Relaxed structures from a DFT study of an O vacancy near the interface of Al2O3 on Al0.25Ga0.75N(0001)

They can include metastable forms and reference structures, such as a clean host or a free molecule. Learned potentials proposed many of the starting structures, and made any amorphous part.

A reaction's end (Al71Ga56H6N75O78, charge +2), relaxed in r2SCAN:
286
Lattice="11.4785 0 0 -0.4415 11.47 0 -0.3357 -0.4538 23.5157" pbc="T T T"
N 3.496 0.877 0.029
N 5.571 3.173 0.033
N 2.521 3.996 0.131
N 10.946 4.785 0.149
N 7.834 5.486 0.067
N 0.802 10.079 0.06
N 0.357 1.676 0.195
N 8.719 2.396 0.157
N 4.708 6.29 0.194
N 6.922 8.589 0.183
N 6.539 0.161 0.317
N 1.737 7.075 0.278
N 10.036 7.844 0.302
N 3.963 9.328 0.269
N 9.119 10.914 0.328
Al 5.177 1.45 0.736
Ga 2.181 2.171 0.729
Ga 7.343 3.711 0.698
Ga 10.474 2.99 0.762
Ga 4.317 4.464 0.767
Ga 1.223 5.253 0.821
Ga 9.564 6.003 0.814
Ga 6.532 6.762 0.781
Al 3.487 7.572 0.846
Ga 0.35 8.339 0.845
Ga 2.571 10.614 0.77
Ga 10.96 11.333 0.804
Al 8.284 0.713 0.882
Ga 8.668 9.085 0.898
Al 5.676 9.835 0.872
N 5.173 1.387 2.673
N 2.156 2.16 2.698
N 10.515 2.958 2.707
N 7.394 3.719 2.685
N 4.316 4.484 2.721
N 6.519 6.792 2.732
N 3.399 7.553 2.73
N 2.554 10.659 2.723
N 10.951 11.362 2.744
N 8.24 0.674 2.757
N 1.241 5.297 2.763
N 9.608 6.009 2.76
N 0.392 8.297 2.784
N 8.725 9.083 2.812
N 5.664 9.886 2.752
Al 6.504 0.177 3.338
Al 3.446 0.923 3.334
Ga 0.37 1.688 3.345
Ga 8.732 2.466 3.344
Ga 5.635 3.187 3.317
Ga 2.551 3.966 3.336
Ga 7.828 5.496 3.349
Ga 4.75 6.276 3.349
Ga 3.873 9.355 3.345
Ga 10.949 4.739 3.368
Al 1.685 7.04 3.366
Ga 10.07 7.801 3.374
Ga 6.952 8.572 3.4
Ga 0.81 10.105 3.386
Ga 9.166 10.885 3.382
N 6.522 0.168 5.238
N 3.412 0.886 5.252
N 0.323 1.711 5.302
N 8.783 2.466 5.299
N 5.647 3.204 5.276
N 2.553 3.965 5.288
N 10.934 4.694 5.328
N 7.812 5.535 5.303
N 4.796 6.305 5.308
N 1.673 7.028 5.262
N 10.04 7.831 5.327
N 3.844 9.375 5.299
N 0.834 10.116 5.333
N 9.177 10.833 5.337
N 6.991 8.554 5.352
Ga -0.08 -0.092 5.934
Ga 8.285 0.673 5.903
Ga 5.181 1.42 5.892
Ga 2.108 2.183 5.928
Al 10.507 2.942 5.915
Ga 7.418 3.722 5.896
Ga 4.325 4.496 5.882
Ga 1.234 5.246 5.92
Ga 9.61 6.014 5.891
Al 6.532 6.798 5.892
Ga 3.431 7.571 5.907
Ga 0.358 8.316 5.912
Al 8.736 9.079 5.907
Ga 5.634 9.859 5.905
Al 2.558 10.621 5.913
N 5.172 1.434 7.85
N 10.502 2.879 7.822
N 4.283 4.484 7.832
N 9.631 5.996 7.837
N 6.538 6.8 7.783
N 8.755 9.094 7.809
N 2.579 10.595 7.82
N -0.04 -0.062 7.899
N 8.283 0.699 7.866
N 2.075 2.222 7.917
N 7.446 3.688 7.854
N 1.274 5.215 7.896
N 3.433 7.609 7.871
N 0.367 8.303 7.867
N 5.586 9.862 7.865
Al 8.755 2.438 8.431
Ga 5.642 3.223 8.422
Ga 10.937 4.69 8.43
Ga 7.847 5.511 8.421
Ga 4.764 6.29 8.392
Ga 10.071 7.785 8.434
Ga 6.965 8.607 8.409
Ga 9.203 10.892 8.442
Ga 6.508 0.178 8.489
Ga 3.411 0.909 8.487
Al 0.343 1.685 8.496
Al 2.584 3.966 8.463
Ga 1.681 7.029 8.489
Al 3.858 9.361 8.465
Ga 0.822 10.082 8.502
N 8.78 2.455 10.326
N 4.777 6.275 10.321
N 5.622 3.259 10.373
N 2.661 3.981 10.398
N 10.921 4.642 10.376
N 7.825 5.529 10.376
N 10.075 7.759 10.386
N 6.951 8.682 10.367
N 3.851 9.386 10.377
N 9.23 10.901 10.393
N 6.466 0.18 10.47
N 3.39 0.873 10.47
N 0.322 1.687 10.456
N 1.676 6.998 10.502
N 0.86 10.032 10.491
Ga 7.426 3.712 10.887
Ga 1.221 5.166 10.907
Ga 6.519 6.848 10.905
Ga 8.78 9.116 10.869
Ga 8.289 0.675 11.038
Ga 5.141 1.504 11.016
Ga 2.111 2.211 11.001
Al 10.462 2.919 10.996
Al 4.399 4.556 10.957
Ga 9.613 5.962 11.014
Ga 3.483 7.563 10.965
Al 5.593 9.88 10.972
Ga -0.041 -0.152 11.084
Ga 0.329 8.244 11.082
Al 2.562 10.591 11.108
H 8.327 0.688 12.577
H 9.526 5.827 12.569
O 4.75 4.752 12.718
O 6.573 7.292 12.723
O 9.079 9.101 12.738
O 5.327 9.801 12.727
O 7.385 3.434 12.756
O 1.01 4.936 12.772
O 3.779 7.363 12.789
O 4.776 2.037 12.862
O 10.407 2.926 12.853
O 2.616 10.807 12.919
O -0.182 10.863 12.925
O 1.915 2.362 12.953
O 0.078 7.874 13.128
Al 7.897 8.079 13.476
Al 0.548 3.375 13.595
Al 5.726 3.42 13.573
Al 8.783 2.851 13.745
Al 5.148 8.195 13.689
Al 3.906 5.899 13.845
Al 0.735 6.329 13.832
H 9.917 7.184 13.823
Al 10.678 9.442 13.808
Al 4.189 10.675 13.815
Al 3.366 2.211 13.973
Al 1.63 -0.192 14.181
O 9.155 7.248 14.437
O 8.663 1.277 14.625
O 2.309 6.144 14.694
O 5.514 0.343 14.824
O 4.076 3.667 14.825
O 10.933 5.561 14.788
O 6.864 8.644 14.809
O 5.058 6.729 14.892
O 4.155 9.255 14.861
O 3.054 0.786 15.018
O 0.38 0.873 14.994
O 6.598 2.877 15.07
O 8.954 3.915 15.112
O 0.703 9.766 15.12
O 9.462 10.128 15.073
Al 9.148 5.636 15.247
Al 10.129 0.428 15.257
O 0.821 3.386 15.347
Al 7.006 1.065 15.421
O 7.382 5.74 15.716
Al 7.982 9.573 15.905
Al 6.426 7.203 16.009
Al 7.323 4.008 16.281
Al -0.035 4.713 16.324
Al 4.473 0.764 16.363
O 7.29 11.048 16.433
Al 0.534 1.914 16.545
Al 2.284 6.381 16.469
Al 4.271 3.888 16.6
Al 3.968 9.036 16.576
O 2.428 8.133 16.72
O 10.311 1.203 16.798
Al 0.925 9.188 16.793
O 8.02 8.13 16.906
O 6.129 1.345 17.023
O 9.609 5.81 17.015
O 0.702 6.095 17.016
O 3.779 2.283 17.128
O 5.276 7.942 17.208
O 5.845 4.328 17.315
O 3.238 5.16 17.301
O 3.927 10.674 17.286
Al 9.57 7.516 17.419
O 10.76 8.802 17.383
O -0.252 3.392 17.513
O 8.455 3.622 17.662
Al 9.609 2.329 17.936
Al 7.138 0.324 17.955
O 1.476 1.308 17.967
O 1.547 9.837 18.37
Al 9.005 5.052 18.632
O 8.467 1.121 18.672
Al 3.263 2.25 18.83
Al 5.063 7.588 18.955
Al 1.518 -0.061 19.127
Al 5.828 4.526 19.141
O 5.878 10.729 19.087
O 2.073 3.602 19.176
O 9.714 7.303 19.156
O 3.743 8.752 19.218
Al 10.281 9.256 19.2
O 8.651 10.056 19.191
Al 4.068 10.592 19.224
Al 0.254 3.388 19.335
Al 2.9 5.23 19.266
O 4.626 5.928 19.317
O -0.639 10.957 19.278
O 10.626 4.886 19.447
O 1.694 6.584 19.396
O 3.38 0.541 19.457
O 10.537 2.085 19.475
Al 1.972 8.39 19.548
Al 9.822 0.412 19.595
O 4.74 3.167 19.567
O 7.496 5.085 19.59
Al 7.084 9.64 19.744
Al -0.147 6.586 19.771
O 6.514 8.027 19.768
O 0.198 8.461 20.028
O 1.605 -0.345 21.042
O 6.705 2.014 21.212
O 0.528 3.549 21.207
O 3.025 5.029 21.176
O 3.995 10.545 21.184
O 9.269 0.533 21.306
O 3.37 2.197 21.445
O 5.769 4.674 21.396
O 2.109 8.592 21.369
Al 5.201 2.834 21.462
O 8.935 3.771 21.47
O 10.829 6.261 21.495
O 9.985 9.197 21.54
O 7.211 9.681 21.505
Al 3.182 0.377 21.584
Al 7.57 5.032 21.561
O 7.999 6.823 21.598
O 4.833 7.563 21.572
Al 0.53 9.514 21.654
Al 8.316 2.041 21.786
Al 2.217 3.553 21.776
Al 10.587 4.452 21.786
Al 4.448 5.818 21.847
Al 6.626 7.986 21.76
Al 3.71 8.941 21.932
Al 9.612 7.449 21.987
Al 8.73 10.396 22.034
H 0.016 1.198 22.689
H 6.23 -0.313 22.807
H 1.371 6.634 22.773

A reaction's end (Al71Ga56H6N75O78, charge +2), relaxed in r2SCAN:
286
Lattice="11.4785 0 0 -0.4415 11.47 0 -0.3357 -0.4538 23.5157" pbc="T T T"
N 3.468 0.883 0.024
N 5.551 3.177 0.036
N 2.506 4.006 0.127
N 10.926 4.794 0.137
N 7.812 5.492 0.067
N 0.781 10.088 0.074
N 0.338 1.683 0.204
N 8.703 2.4 0.166
N 4.681 6.291 0.209
N 6.891 8.593 0.18
N 3.917 9.324 0.249
N 6.515 0.164 0.316
N 1.709 7.081 0.287
N 10.011 7.845 0.343
N 9.091 10.923 0.337
Al 5.154 1.454 0.737
Ga 2.162 2.182 0.734
Ga 7.327 3.717 0.704
Ga 10.459 3.001 0.77
Ga 4.298 4.465 0.781
Ga 1.201 5.257 0.825
Ga 9.544 6 0.827
Ga 6.512 6.766 0.788
Ga 2.545 10.621 0.777
Ga 10.936 11.341 0.818
Al 8.262 0.719 0.893
Al 3.459 7.574 0.86
Ga 0.33 8.35 0.867
Ga 8.637 9.096 0.913
Al 5.638 9.837 0.859
N 5.163 1.393 2.676
N 2.146 2.169 2.705
N 10.509 2.968 2.716
N 7.387 3.727 2.692
N 4.307 4.49 2.732
N 6.511 6.798 2.739
N 3.389 7.559 2.742
N 5.648 9.891 2.745
N 2.545 10.667 2.731
N 8.231 0.682 2.767
N 1.232 5.304 2.77
N 9.601 6.012 2.773
N 0.384 8.304 2.803
N 8.713 9.091 2.824
N 10.941 11.371 2.757
Al 6.495 0.181 3.343
Al 3.437 0.932 3.342
Ga 5.629 3.193 3.326
Ga 0.361 1.696 3.361
Ga 8.727 2.474 3.356
Ga 2.541 3.975 3.351
Ga 10.943 4.746 3.387
Ga 7.822 5.503 3.363
Ga 4.743 6.284 3.361
Al 1.677 7.045 3.384
Ga 10.06 7.807 3.389
Ga 6.94 8.581 3.409
Ga 3.863 9.361 3.358
Ga 0.801 10.114 3.402
Ga 9.157 10.892 3.397
N 6.529 0.174 5.243
N 3.413 0.895 5.261
N 0.326 1.72 5.321
N 8.793 2.475 5.313
N 5.652 3.214 5.283
N 2.554 3.976 5.304
N 10.94 4.706 5.346
N 7.821 5.545 5.316
N 4.803 6.314 5.32
N 1.679 7.035 5.281
N 10.047 7.839 5.343
N 3.85 9.382 5.311
N 0.837 10.124 5.348
N 6.998 8.562 5.359
N 9.184 10.839 5.35
Ga 8.296 0.68 5.916
Ga 5.188 1.426 5.895
Ga 2.112 2.194 5.946
Al 10.516 2.957 5.94
Ga 7.426 3.732 5.906
Ga 4.329 4.506 5.894
Ga 1.238 5.256 5.949
Ga 9.619 6.024 5.917
Al 6.542 6.808 5.905
Ga 3.439 7.578 5.928
Ga 0.365 8.324 5.935
Al 8.744 9.086 5.927
Ga 5.645 9.864 5.916
Al 2.563 10.628 5.923
Ga -0.075 -0.085 5.958
N 5.193 1.44 7.848
N 4.296 4.495 7.845
N 6.563 6.812 7.794
N 8.777 9.101 7.829
N 2.595 10.601 7.827
N -0.024 -0.054 7.926
N 8.313 0.708 7.879
N 2.09 2.234 7.937
N 10.525 2.905 7.854
N 7.465 3.699 7.861
N 1.286 5.229 7.929
N 9.651 6.012 7.867
N 3.459 7.618 7.894
N 0.392 8.31 7.89
N 5.617 9.869 7.872
Al 8.775 2.451 8.443
Ga 5.659 3.231 8.419
Ga 7.865 5.521 8.439
Ga 4.798 6.298 8.411
Ga 6.992 8.612 8.441
Ga 6.537 0.188 8.487
Ga 3.431 0.914 8.484
Al 0.357 1.693 8.52
Al 2.598 3.981 8.488
Ga 10.954 4.716 8.484
Ga 1.707 7.041 8.529
Ga 10.098 7.804 8.474
Al 3.887 9.379 8.471
Ga 0.843 10.087 8.534
Ga 9.222 10.891 8.481
N 8.807 2.471 10.334
N 4.836 6.277 10.338
N 5.647 3.26 10.362
N 2.686 3.993 10.427
N 7.854 5.531 10.391
N 10.128 7.784 10.423
N 6.99 8.688 10.399
N 3.904 9.423 10.376
N 9.257 10.896 10.438
N 6.513 0.198 10.458
N 3.422 0.877 10.46
N 0.339 1.698 10.487
N 10.938 4.689 10.459
N 1.742 7.01 10.54
N 0.897 10.036 10.518
Ga 7.442 3.716 10.892
Ga 3.559 7.602 10.947
Ga 8.322 0.691 11.048
Ga 5.178 1.501 10.993
Ga 2.146 2.208 10.985
Al 10.479 2.939 11.011
Al 4.441 4.556 10.957
Ga 1.266 5.192 10.992
Ga 9.609 6.022 11.047
Ga 6.576 6.86 10.972
Ga 8.813 9.113 10.958
Al 5.647 9.908 10.981
Ga -0.01 -0.163 11.13
Al 2.601 10.602 11.113
Ga 0.392 8.242 11.176
H 8.365 0.745 12.586
H 9.274 6.123 12.63
O 4.84 4.745 12.722
O 4.087 7.506 12.715
O 5.447 9.901 12.741
O 4.823 1.994 12.831
O 7.38 3.411 12.754
O 1.058 4.912 12.849
O 6.808 7.284 12.786
O 9.207 9.025 12.81
O 1.968 2.278 12.948
O 10.412 2.974 12.883
O 2.667 10.82 12.922
O -0.159 10.83 12.964
O 0.261 7.876 13.148
Al 0.638 3.294 13.562
Al 5.73 3.374 13.599
H 10.457 4.857 13.611
Al 8.191 7.912 13.645
Al 4.156 6.055 13.715
Al 5.41 8.304 13.706
Al 8.74 2.82 13.763
Al 4.239 10.686 13.812
Al 10.734 9.35 13.866
Al 3.429 2.108 13.953
Al 0.833 6.351 13.993
Al 1.642 -0.201 14.187
O 10.711 5.397 14.375
O 2.598 6.181 14.48
O 8.665 1.265 14.64
O 5.504 0.381 14.848
O 4.14 3.509 14.825
O 6.961 8.671 14.801
O 5.221 6.785 14.889
O 4.265 9.276 14.865
O 3.056 0.744 15.045
O 0.415 0.895 15.015
O 9.307 7.44 14.969
O 6.636 2.869 15.091
O 8.875 3.953 15.084
O 0.746 9.757 15.118
O 9.511 10.183 15.13
Al 9.073 5.683 15.208
Al 10.161 0.467 15.262
O 0.757 3.42 15.308
Al 7.008 1.067 15.457
O 7.419 5.793 15.915
Al 8.017 9.616 15.909
O 0.71 6.276 15.981
Al 6.485 7.298 16.089
Al -0.129 4.724 16.233
Al 2.428 6.409 16.221
Al 7.305 4.019 16.323
Al 4.458 0.769 16.387
O 7.274 11.067 16.453
Al 0.547 1.967 16.558
Al 4.222 3.852 16.577
Al 3.999 9.06 16.561
O 2.475 8.118 16.69
Al 0.961 9.148 16.746
O 10.297 1.347 16.763
O 9.863 5.707 16.858
Al 9.563 7.487 17.05
O 7.949 8.241 17.032
O 6.108 1.353 17.059
O 3.745 2.269 17.169
O 3.108 5.133 17.211
O 5.252 7.959 17.24
O 5.785 4.306 17.31
O 10.782 8.742 17.297
O 3.91 10.672 17.311
O -0.131 3.49 17.526
O 8.475 3.72 17.686
Al 7.116 0.323 17.98
O 1.459 1.321 17.975
Al 9.575 2.388 17.963
O 1.5 9.81 18.343
Al 9.012 5.218 18.645
O 8.459 1.133 18.667
Al 3.28 2.248 18.882
O 9.62 7.073 18.877
Al 5.003 7.58 18.971
Al 10.277 9.297 18.98
Al 1.507 -0.061 19.097
Al 5.8 4.525 19.134
O 5.868 10.7 19.1
O 2.087 3.603 19.207
Al 2.829 5.254 19.226
O 1.54 6.561 19.191
O 3.669 8.726 19.243
O 8.658 10.037 19.187
Al 4.048 10.565 19.245
O -0.659 10.978 19.17
Al 0.263 3.389 19.345
O 4.552 5.907 19.25
O 3.352 0.519 19.468
O 10.538 2.096 19.454
O 10.605 4.849 19.488
Al 1.871 8.37 19.5
Al 9.818 0.427 19.589
O 4.761 3.14 19.591
O 7.457 5.104 19.593
Al -0.28 6.585 19.739
Al 7.088 9.59 19.715
O 6.456 8.002 19.79
O 0.048 8.424 19.935
O 1.545 -0.363 21.019
O 6.688 1.99 21.233
O 0.509 3.543 21.215
O 2.955 5.091 21.157
O 3.926 10.513 21.187
O 9.272 0.536 21.3
O 1.99 8.546 21.321
O 3.337 2.2 21.428
O 5.726 4.685 21.4
Al 5.192 2.827 21.472
O 8.9 3.771 21.474
O 10.761 6.286 21.476
O 7.216 9.667 21.482
Al 3.131 0.369 21.579
Al 7.539 5.042 21.551
O 7.978 6.839 21.601
O 4.774 7.551 21.566
O 9.99 9.2 21.624
Al 0.438 9.516 21.662
Al 8.302 2.042 21.797
Al 2.197 3.573 21.768
Al 10.554 4.457 21.76
Al 6.584 7.99 21.759
Al 4.402 5.814 21.869
Al 3.611 8.904 21.906
Al 9.576 7.466 22.044
Al 8.715 10.399 22.04
H -0.005 1.207 22.698
H 6.212 -0.304 22.806
H 1.343 6.647 22.782

A reaction's end (Al71Ga56H6N75O78, charge +2), relaxed in r2SCAN:
286
Lattice="11.4785 0 0 -0.4415 11.47 0 -0.3357 -0.4538 23.5157" pbc="T T T"
N 3.487 0.883 0.024
N 5.572 3.175 0.037
N 2.523 3.999 0.135
N 10.944 4.791 0.134
N 7.834 5.491 0.066
N 0.798 10.086 0.066
N 0.353 1.679 0.2
N 8.716 2.396 0.156
N 4.706 6.29 0.203
N 6.912 8.589 0.185
N 6.532 0.16 0.318
N 1.73 7.077 0.281
N 10.033 7.842 0.324
N 3.942 9.325 0.261
N 9.112 10.917 0.337
Al 5.172 1.453 0.733
Ga 2.177 2.176 0.732
Ga 7.344 3.715 0.696
Ga 10.471 2.997 0.757
Ga 4.319 4.462 0.773
Ga 1.218 5.253 0.819
Ga 9.562 5.999 0.818
Ga 6.532 6.761 0.786
Ga 2.561 10.62 0.771
Ga 10.954 11.336 0.814
Al 8.278 0.715 0.886
Al 3.481 7.569 0.854
Ga 0.349 8.346 0.854
Ga 8.659 9.088 0.905
Al 5.661 9.833 0.867
N 5.171 1.385 2.675
N 2.154 2.16 2.704
N 10.515 2.959 2.707
N 7.396 3.719 2.691
N 4.317 4.484 2.73
N 6.521 6.791 2.74
N 3.399 7.552 2.739
N 2.553 10.66 2.728
N 8.238 0.673 2.763
N 1.24 5.296 2.766
N 9.609 6.006 2.769
N 0.392 8.297 2.795
N 8.721 9.082 2.82
N 5.659 9.884 2.752
N 10.948 11.362 2.754
Al 6.501 0.174 3.343
Al 3.445 0.923 3.338
Ga 8.734 2.465 3.349
Ga 5.637 3.183 3.32
Ga 2.55 3.966 3.341
Ga 0.368 1.688 3.351
Ga 10.95 4.736 3.374
Ga 7.828 5.494 3.358
Ga 4.752 6.275 3.356
Al 1.684 7.037 3.374
Ga 10.068 7.801 3.38
Ga 6.949 8.571 3.408
Ga 3.871 9.355 3.352
Ga 0.809 10.106 3.394
Ga 9.162 10.883 3.391
N 6.525 0.162 5.247
N 3.414 0.884 5.259
N 0.324 1.707 5.31
N 8.79 2.46 5.308
N 5.65 3.198 5.281
N 2.555 3.962 5.296
N 10.939 4.69 5.335
N 7.816 5.531 5.317
N 4.803 6.301 5.321
N 1.676 7.024 5.273
N 10.041 7.83 5.336
N 3.849 9.374 5.309
N 0.835 10.115 5.342
N 9.177 10.825 5.349
N 6.993 8.549 5.364
Ga -0.081 -0.095 5.945
Ga 8.289 0.667 5.916
Ga 5.184 1.414 5.9
Ga 2.108 2.179 5.935
Al 10.512 2.94 5.928
Ga 7.422 3.713 5.9
Ga 4.329 4.49 5.884
Ga 1.237 5.242 5.932
Ga 9.619 6.011 5.896
Al 6.538 6.795 5.909
Ga 3.437 7.569 5.913
Ga 0.36 8.315 5.92
Al 8.736 9.074 5.925
Ga 5.641 9.854 5.918
Al 2.56 10.619 5.921
N 10.511 2.879 7.841
N 4.29 4.476 7.837
N 9.647 5.991 7.842
N 6.551 6.793 7.814
N 8.751 9.082 7.836
N 2.583 10.591 7.828
N -0.045 -0.068 7.911
N 8.291 0.688 7.883
N 5.178 1.425 7.861
N 2.076 2.215 7.925
N 7.453 3.672 7.86
N 1.282 5.21 7.914
N 3.448 7.608 7.878
N 0.371 8.3 7.873
N 5.6 9.855 7.883
Al 8.766 2.426 8.444
Ga 5.647 3.215 8.428
Ga 7.874 5.488 8.413
Ga 4.766 6.278 8.393
Ga 6.967 8.605 8.446
Ga 6.516 0.173 8.507
Ga 3.411 0.906 8.497
Al 0.347 1.673 8.516
Al 2.593 3.954 8.471
Ga 10.944 4.689 8.454
Ga 1.693 7.032 8.492
Ga 10.08 7.779 8.455
Al 3.868 9.364 8.472
Ga 0.821 10.079 8.513
Ga 9.206 10.878 8.473
N 8.796 2.441 10.339
N 4.797 6.263 10.336
N 5.631 3.25 10.381
N 2.683 3.968 10.403
N 10.929 4.654 10.416
N 7.866 5.494 10.369
N 10.091 7.75 10.402
N 3.865 9.399 10.381
N 9.222 10.872 10.427
N 6.475 0.174 10.489
N 3.388 0.873 10.479
N 0.323 1.668 10.477
N 1.716 7.007 10.491
N 6.939 8.659 10.455
N 0.857 10.031 10.489
Ga 6.562 6.809 10.823
Ga 7.436 3.683 10.89
Ga 1.256 5.176 10.889
Ga 8.789 9.088 10.931
Ga 5.139 1.494 11.017
Ga 2.105 2.208 11.035
Al 10.479 2.913 11.016
Al 4.414 4.543 10.974
Ga 3.514 7.584 10.956
Al 5.58 9.895 11.036
Ga -0.047 -0.181 11.132
Ga 8.298 0.665 11.061
Ga 9.626 5.974 11.056
Ga 0.359 8.243 11.109
Al 2.553 10.587 11.098
H 8.336 0.706 12.599
O 4.818 4.792 12.748
O 1.118 4.975 12.738
H 9.409 5.98 12.662
O 7.369 3.426 12.76
O 6.896 6.967 12.77
O 3.936 7.449 12.771
O 9.095 8.983 12.772
O 5.276 9.881 12.793
O 4.748 2.018 12.861
O 10.417 2.959 12.859
O 2.557 10.777 12.895
O 1.886 2.398 12.974
O 0.209 7.89 13.044
O -0.249 10.777 12.963
H 6.6 6.166 13.231
Al 5.71 3.373 13.613
Al 0.534 3.495 13.63
Al 8.787 2.846 13.737
Al 8.165 7.879 13.686
Al 3.947 5.988 13.811
Al 0.768 6.365 13.787
Al 5.098 8.385 13.839
Al 10.641 9.278 13.871
Al 4.085 10.825 13.888
Al 3.328 2.193 13.983
Al 1.141 11.186 14.158
O 8.692 1.289 14.636
O 11.022 5.4 14.637
O 2.368 6.202 14.646
O 6.881 8.623 14.735
O 4.11 3.61 14.82
O 5.572 0.394 14.858
O 3.144 0.672 14.949
O 5.104 6.806 14.866
O 9.427 7.482 14.869
O 4.103 9.377 14.947
O 0.438 0.813 15.05
O 6.641 2.9 15.09
O 8.969 3.954 15.059
Al 9.279 5.685 15.087
O 0.697 9.673 15.099
O 9.441 10.16 15.085
Al 10.164 0.432 15.26
O 0.863 3.364 15.373
Al 7.057 1.099 15.464
O 7.438 5.813 15.539
Al 7.965 9.588 15.888
Al 6.465 7.235 16.041
Al 7.413 4.086 16.228
Al -0.064 4.721 16.318
Al 4.542 0.782 16.393
Al 2.311 6.384 16.43
O 7.274 11.049 16.457
Al 0.549 1.925 16.558
Al 4.308 3.892 16.586
O 2.449 8.127 16.738
Al 3.955 9.076 16.663
O 10.31 1.263 16.784
Al 0.927 9.143 16.767
O 9.69 5.725 16.873
O 0.694 6.162 16.878
O 7.935 8.159 16.945
O 6.166 1.383 17.068
O 3.796 2.285 17.11
Al 9.584 7.485 17.103
O 5.262 7.947 17.213
O 5.889 4.42 17.252
O 3.238 5.15 17.267
O 10.735 8.81 17.303
O 3.951 10.717 17.345
O -0.214 3.409 17.527
O 8.476 3.691 17.661
Al 9.615 2.383 17.949
Al 7.155 0.333 17.987
O 1.511 1.325 17.975
O 1.524 9.829 18.341
Al 9.043 5.204 18.611
O 8.489 1.141 18.678
Al 3.258 2.25 18.812
O 9.679 7.133 18.915
Al 5.047 7.592 18.962
Al 10.278 9.268 19.028
Al 1.521 -0.062 19.112
Al 5.853 4.544 19.096
O 5.897 10.736 19.121
O 2.089 3.609 19.177
O 3.722 8.762 19.205
O 8.662 10.039 19.18
O -0.64 10.961 19.208
Al 0.272 3.389 19.34
Al 2.901 5.236 19.26
O 4.622 5.927 19.295
O 1.671 6.576 19.347
Al 4.086 10.607 19.266
O 3.378 0.546 19.481
O 10.564 2.084 19.477
O 4.759 3.182 19.529
O 10.639 4.861 19.458
Al 1.929 8.383 19.513
Al 9.842 0.426 19.591
O 7.503 5.112 19.581
Al -0.192 6.58 19.71
Al 7.102 9.621 19.74
O 6.492 8.025 19.785
O 0.113 8.432 19.94
O 1.576 -0.343 21.027
O 6.702 2.003 21.209
O 0.538 3.552 21.213
O 3.021 5.045 21.173
O 3.969 10.533 21.194
O 9.282 0.531 21.302
O 2.045 8.594 21.331
O 3.382 2.211 21.439
Al 5.207 2.844 21.444
O 5.769 4.678 21.401
O 8.928 3.771 21.469
Al 7.572 5.042 21.539
O 10.8 6.28 21.458
O 7.232 9.673 21.502
Al 3.163 0.386 21.575
O 8.001 6.839 21.598
O 4.806 7.564 21.57
O 10.01 9.199 21.596
Al 0.474 9.523 21.646
Al 8.315 2.042 21.781
Al 2.224 3.563 21.778
Al 10.583 4.461 21.756
Al 6.613 7.991 21.762
Al 4.447 5.816 21.857
Al 3.657 8.924 21.922
Al 9.611 7.457 22.016
Al 8.741 10.397 22.041
H 0.013 1.199 22.694
H 6.226 -0.312 22.808
H 1.362 6.64 22.776
